DFT results

Task: estimate the LAK on r2SCAN geometries result for a Ga atom (bonded to 4 O at 1.80 to 1.91 Å) in amorphous InGaZnO4 with a low mass density of 4.75 g cm⁻³ (defect-free, melt-quenched sample 6) (remark: such values missed their lab check; a learned potential made the glass).
Answer: quadrupole coupling C_Q of ⁷¹Ga -24.9 MHz